Calculated properties

Pb3SI3Br (P21/m), (10-1) surface, ending in I (out of PbIBr) over PbBr (out of PbIBr) and Pb, from the bulk band edges by HSE06 → E_vac − E_VBM 6.46 eV